First-principles data

crystal  symmetry  system  theory  result
ordered Hf0.5Ti0.5N  Pmmn, no. 59  neutral vacant Hf site, 32-atom supercell  r²SCAN  mean outward shift of the defect site's first shell of neighbours 0.064 Å; largest shift of a host atom 0.102 Å
Cd3SeS2  Imm2, no. 44  -  PBEsol  formation energy -0.62 eV/atom